We ran PBEsol on TiNbCo₄ in P4₁22, #91 and found that its net moment is 0.15 μB/atom.
When MnRh2WO8 in Cmmm is calculated with HSE06, the net moment is 0.25 μB/atom.
When Co3AgCu3 in I4mm is calculated with PBEsol, the net moment is 0.68 μB/atom.
When plutonium trihydride in P6₃/mmc, #194 is calculated with LDA+U, the net moment is 1.25 μB/atom.
When MnRe2O8 in P-3m1 (+1.5% biaxial strain in the (0001) plane) is calculated with HSE06 (remark: not the ground state), the net moment is 0.45 μB/atom.
We ran LDA on FeCo₅Ga₂ in I4/mmm, #139 (uniaxial strain ∥ [100]: +2%) and found that its net moment is 1.09 μB/atom.
We ran PBEsol on VSnS₃Se in Ima2, #46 ((001)-plane biaxial strain: +2%, cell clamped out of plane) and found that its net moment is 0.14 μB/atom.
When La₂NiPtO₆ in C2/m, #12 (magnetic ordering: UUD) is calculated with WC, the net moment is 0.07 μB/atom.